Calculated properties

When CdSiAsP (I212121) is calculated with r²SCAN, the average Cd vibrational frequency ω$_{av}$ is 100 cm^-1, the average Si vibrational frequency ω$_{av}$ is 341 cm^-1, the average As vibrational frequency ω$_{av}$ is 181 cm^-1 and the average P vibrational frequency ω$_{av}$ is 293 cm^-1. We ran r²SCAN on Ba$_2$H$_3$I (No. 164) and found that its average Ba vibrational frequency ω$_{av}$ is 83 cm^-1, its average H vibrational frequency ω$_{av}$ is 719 cm^-1 and its average I vibrational frequency ω$_{av}$ is 66 cm^-1. We ran r²SCAN on lead hafnate (PbHfO$_3$) (No. 55) and found that its average Pb vibrational frequency ω$_{av}$ is 71 cm^-1, its average Hf vibrational frequency ω$_{av}$ is 159 cm^-1 and its average O vibrational frequency ω$_{av}$ is 374 cm^-1. We ran r²SCAN on α-ZrSi (Pnma) and found that its average Zr vibrational frequency ω$_{av}$ is 183 cm^-1 and its average Si vibrational frequency ω$_{av}$ is 322 cm^-1. We ran r2SCAN+U on Ba$_4$NdMn$_3$O$_{12}$ (No. 166) and found that its average Ba vibrational frequency ω$_{av}$ is 86 cm^-1, its average Nd vibrational frequency ω$_{av}$ is 143 cm^-1, its average Mn vibrational frequency ω$_{av}$ is 316 cm^-1 and its average O vibrational frequency ω$_{av}$ is 368 cm^-1. We ran r2SCAN+rVV10 on Sr$_2$AlSbTe$_5$ (No. 36) and found that its average Sr vibrational frequency ω$_{av}$ is 93 cm^-1, its average Al vibrational frequency ω$_{av}$ is 272 cm^-1, its average Sb vibrational frequency ω$_{av}$ is 98 cm^-1 and its average Te vibrational frequency ω$_{av}$ is 92 cm^-1. When monoclinic potassium hexabromotellurate is calculated with r2SCAN+rVV10, the average K vibrational frequency ω$_{av}$ is 93 cm^-1, the average Te vibrational frequency ω$_{av}$ is 138 cm^-1 and the average Br vibrational frequency ω$_{av}$ is 89 cm^-1. When K3PS4 (Pnma) is calculated with r2SCAN+rVV10, the average K vibrational frequency ω$_{av}$ is 111 cm^-1, the average P vibrational frequency ω$_{av}$ is 410 cm^-1 and the average S vibrational frequency ω$_{av}$ is 222 cm^-1.